First-principles data

According to r²SCAN+rVV10, a lone Ta adatom on stepped Rh(111) at the B step (triangular microfacet) (remark: this method missed its lab check on metal adatoms; the adatom is metastable, as it's lower once it enters or rearranges the surface; the slab's magnetism may be an artefact) has an E_ads at the step foot (vs. free atom, negative = bound) of -9.117 eV.